Computed values

AlIn$_2$As$_3$ [Imm2] by AM05 → conduction-band effective mass 0.03 mₑ
GaInSSe [R3m], -1.6% biaxial strain in the (0001) plane by rVV10 → conduction-band effective mass 0.10 mₑ
zircon-type VYO$_4$, -1% biaxial strain in the (100) plane by DFT-r2SCAN → conduction-band effective mass 1.17 mₑ
C6H2Br2N2O [P212121], at 1 GPa by r2SCAN+D3(BJ) → conduction-band effective mass 3.54 mₑ
SiBr4 [I-43m], at 0.5 GPa by r2SCAN+D3(BJ) → conduction-band effective mass 1.11 mₑ
BSb [P4$_2$/mnm], +2.4% shear strain between [110] and [001] by DFT-PBEsol → conduction-band effective mass 0.36 mₑ
WMoZrO$_8$ [Cm], at 6 GPa by MGGAC → conduction-band effective mass 1.81 mₑ
CGa4Cl6O [R3m] by HSE06+D3 → conduction-band effective mass 0.98 mₑ
CdPb$_3$S$_2$Se$_2$ [R3m], -1.5% biaxial strain in the (11-20) plane by r2SCAN+rVV10 (remark: doubtful) → conduction-band effective mass 0.18 mₑ
C$_3$H$_5$AuClN [P2$_1$/m] by DFT (LDA) (remark: doubtful) → conduction-band effective mass 2.95 mₑ
LiCN [Pnma], +3.6% shear strain between [001] and [010] by DFT-PBEsol → conduction-band effective mass 1.35 mₑ
Zn$_3$Cd$_2$MgS$_6$ [P3m1], +2% biaxial strain in the (11-20) plane by DFT-HSE06 → conduction-band effective mass 0.20 mₑ
PtBaP$_6$ [C2/m] by DFT-r2SCAN (remark: doubtful) → conduction-band effective mass 0.46 mₑ
V$_2$SnBaO$_8$ [P-3m1] by DFT-r2SCAN (remark: doubtful) → conduction-band effective mass 3.14 mₑ
LiCsTeBr$_4$Cl$_2$ [C2] by GLLB-SC → conduction-band effective mass 2.25 mₑ
POI$_3$ [Pmn2$_1$] by rev-vdW-DF2 → conduction-band effective mass 1.32 mₑ
n = 2 Ruddlesden–Popper Hf$_2$Ba$_3$S$_7$ by DFT-r2SCAN → conduction-band effective mass 0.28 mₑ
Ba3PbO4 [Cmmm] by DFT (LDA) → conduction-band effective mass 0.64 mₑ
TiHfCa$_3$O$_7$ [I4mm] by DFT-HSE06 → conduction-band effective mass 0.67 mₑ
Be$_2$Cd$_2$SeTe$_3$ [P3m1] by GLLB-SC → conduction-band effective mass 0.17 mₑ
B-Ta$_2$O$_5$, -1% biaxial strain in the (100) plane by BEEF-vdW → conduction-band effective mass 2.33 mₑ
InB4N5 [I-4] by DFT-HSE06 → conduction-band effective mass 0.58 mₑ
K$_2$CsAsO$_4$ [I-42m], -0.5% uniaxial strain along [110] by DFT-r2SCAN → conduction-band effective mass 0.44 mₑ
C$_2$N$_2$Te$_3$ [Pnma] by rVV10 → conduction-band effective mass 0.64 mₑ
Cr$_2$PbSrO$_8$ [I-4m2] by DFT-r2SCAN → conduction-band effective mass 1.96 mₑ
C8H10N2O6 [P1], at 3 GPa by r2SCAN+rVV10 (remark: doubtful) → conduction-band effective mass 3.88 mₑ
Al$_2$In$_3$B$_3$P$_8$ [P222], +2% biaxial strain in the (010) plane, other dimensions held by DFT (LDA) → conduction-band effective mass 0.30 mₑ
InKCl$_3$ [R-3] by DFT-r2SCAN → conduction-band effective mass 0.60 mₑ
Au$_2$RbPSe$_4$ [I222], +2.25% biaxial strain in the (001) plane by DFT-r2SCAN (remark: doubtful) → conduction-band effective mass 0.37 mₑ
MgSiSbAs [I2$_1$2$_1$2$_1$] by TASK → conduction-band effective mass 0.26 mₑ
BeCd$_5$S$_3$Te$_3$ [Cm] by DFT-r2SCAN → conduction-band effective mass 0.15 mₑ
SOCl$_2$ [P2$_1$/c], at 2 GPa by rev-vdW-DF2 (remark: doubtful) → conduction-band effective mass 1.90 mₑ